DFT results

Na2SrGeS4 in I-42m by r²SCAN => formation energy -1.36 eV per atom
Pd3Co3FeMn in #99 by WC => net magnetic moment 1.57 μB per atom